Calculated properties

organosilicate glass (SiCOH) with two methyl groups to three Si (modelled as Si27C18O45H54), reaction Si-O + H2S → Si-SH + H-O of one molecule with one Si-O bond, at one 1.63 Å bond picked for a low transition state, with the attacked Si bonded to 4 O, and the leaving O to 2 Si at an angle of 126° to the bond by transition-state theory on r²SCAN+rVV10 (remark: not checked against measurements; the glass is a bond-switching model; no tunnelling or back reaction) => log10 of the prefactor in s⁻¹ (including the zero-point term, 900 °C) 11.9